HSE06-D3(BJ)//r2SCAN+rVV10 gives the etch step (*O)SiF3 + HF(g) → *OH + SiF4(g) (HF breaking the last Si-O back bond, with a neighbouring group of the surface as the proton's relay; once the site has reacted with 2 HF) on α-quartz SiO2(10-10) with 7.6 vicinal silanols per nm² (in-plane cell area of 1.31 nm²) (remark: not checked against measurements; a better way to the gas may need less; other bonds change too) an energy required to desorb the volatile reaction product of 0.32 eV.

ωB97M-V//r2SCAN+rVV10 predicts that the reaction H* + H* → H2(g) (recombinative desorption; both atoms leave one Si atom) with both atoms from the first of two neighbouring top atoms that aren't dimerised (SiH-H and SiH-H) on H-terminated Si(001)-(2×1) under −1.5% in-plane strain (surface supercell of 2.29 nm²) (remark: not checked against measurements; includes a rearrangement after desorption) has an energy needed to release the adsorbed product into the gas phase of -0.20 eV.

HSE06-D3(BJ)//r2SCAN+rVV10 gives the etch step (*GeH)(*Si)2Si(OH) + HF(g) + HF(g) → (*GeH)(*Si)SiF(OH) + *SiH + HF(g) (HF breaking the Si-Si back bond, with a second HF as the proton's relay) on Si0.5Ge0.5(100), with OH on each dimer's Si and H on its Ge, on alternate sides of the row (at the Si that starts bonded to O at 1.66, Si at 2.35, Si at 2.36 and Ge at 2.47 Å, whose 2.35 Å bond breaks, 1.22 nm² cell) (remark: not checked against measurements; a better way to the gas may need less; one random arrangement of the alloy) an energy required to desorb the volatile reaction product of 0.48 eV.

HSE06-D3(BJ)//r2SCAN+rVV10 predicts that the etch step *AsH2 + *AsH → *As + AsH3(g) (AsH3 forming from AsH2 and a neighbouring AsH; once the site has reacted with 3 HF) on bare (110) surface of GaAs (in-plane cell area of 1.35 nm²) (remark: not checked against measurements; a better way to the gas may need less; the product's form varies between like surfaces; the reference surface relaxed to a lower form) has an energy required to desorb the volatile reaction product of 1.19 eV.

rev-vdW-DF2//r2SCAN+rVV10 gives the reaction NH2* + H2O2 → OOH* + NH3 (surface group's replacement) on AlN(10-10), with one NH2 on each top Al and one H on each top N (0.93 nm² cell) (remark: not checked against measurements; includes a rearrangement after desorption; other bonds change too) an energy change on desorption of the product molecule (adsorbed → gas) of -0.73 eV.